We ran r²SCAN on scheelite-type CaMoO4 [I41/a] and found that its net spin moment is 0.00 μ_B/atom.
We ran BEEF-vdW on LuY2Pt [Pnma] (compare: mixture) and found that its E_f (BEEF-vdW) is -0.671 eV per atom, its formation energy uncertainty from the BEEF-vdW ensemble is 0.111 eV per atom, its ensemble uncertainty of the reaction energy for formation from the competing phases is 13 meV/atom and its fraction of the ensemble in which it is lower in energy than the mixture of competing phases is 0.0 %.
We ran PBE on the (100) surface of ThPa3 [Pm-3m] and found that its surface energy per unit area is 1.62 J m-2.
We ran r2SCAN+rVV10 on SrCrO4 [I41/amd] and found that its formation energy is -2.57 eV per atom. When SrCrO4 (monoclinic, P21/c) is measured, the formation enthalpy is -1435 kJ/mol, or -2.479 eV/atom.